Calculated properties

According to Stillinger-Weber (force field), orthorhombic Zn7S6Te (Imm2, no. 44) has a bulk modulus K of 87 GPa.